Simulation summary

crystal  symmetry  case  method  remark  substitution energy [eV]
ordered Ga0.5Al0.5N  P1  As dopant on a N site (As_N) (site 3 of 6), site fraction 1/12  WC  doubtful: it includes the strain energy of another functional's geometry  4.33
Si4GeC3  P-43m  N dopant on a Ge site (N_Ge), site fraction 1/4  PBE+D3(BJ)  doubtful: it includes the strain energy of another functional's geometry  -4.66
BaTi2As2O  P4/mmm  Hf dopant on a Ti site (Hf_Ti), site fraction 1/8  DFT-PBEsol  -  -0.04
SiO2  P6322  F dopant on an O site (F_O) (site 2 of 2), site fraction 1/24  DFT-r2SCAN  -  4.31
HfZrGe2O8  I-4  Ga substituting for Ge (site 1 of 2), 1 in 4  DFT-PBEsol  doubtful: it includes the strain energy of another functional's geometry  1.24
ordered PbZr0.5Ti0.5O3  P4mm  Cl dopant on an O site (Cl_O) (next to 1 Zr), site fraction 1/18  DFT-PBEsol  -  3.20
GeBi2Te4  R-3m  Pb dopant on a Bi site (Pb_Bi), site fraction 1/8  PET-OMat-S (machine-learned potential)  doubtful: it includes the strain energy of another functional's geometry  -0.24
NbSi2C3  P3m1  P dopant on a C site (P_C) (next to 1 Nb and 3 Si), site fraction 1/12  DFT-r2SCAN  -  -0.02
orthorhombic PtSi  Pnma  As substituting for Si, 1 in 16  DFT-PBEsol  -  1.27
HfSn3O8  C222  Si substituting for Sn (site 2 of 2), 1 in 12  DFT-r2SCAN  -  -1.68
indium aluminum antimonide (In2AlSb3)  P3m1  Ga dopant on an Al site (Ga_Al), site fraction 1/4  PET-OMat-S (machine-learned potential)  -  0.02
ordered Ga0.75Al0.25As  P-42m  Fe dopant on a Ga site (Fe_Ga) (site 2 of 2), 1-in-12 doping, with -1.2% equibiaxial strain parallel to (001)  MACE-MPA-0 (machine-learned potential)  -  1.52
LiFeP  P4/nmm  Ni substituting for Fe, 1 in 8  DFT-PBE  doubtful: it includes the strain energy of another functional's geometry  -0.30
YSc2InN4  I-4m2  Ca substituting for Y, 1 in 4  DFT-r2SCAN  doubtful: it includes the strain energy of another functional's geometry  2.84
Cs6OCl4  R-3c  Te dopant on a Cl site (Te_Cl) (8-fold site), site fraction 1/16  DFT-PBEsol  -  3.05
beryllium zinc selenide (BeZnSe2)  I-42d  Au dopant on a Zn site (Au_Zn), site fraction 1/8  PET-OMat-S (machine-learned potential)  -  1.86